| Compound | Case | Method | Remark | Wave number (harmonic) [cm^-1] |
|---|---|---|---|---|
| α-cristobalite SiO2(101) with 4.9 single silanols per nm² | band of the bend of OH bonded to Al and Si (the higher in wavenumber of 2 such; one mode per cell) at the reacting site after the step O-SiMe3* + AlMe3 → O-AlMe2* + SiMe4 (earlier: SiMe3(NMe2) binds at O-H and loses NMe2 as HNMe2), 1.6 nm² cell | rev-vdW-DF2 | such values missed their lab check in r2SCAN+rVV10; the product may have lower forms | 1162 |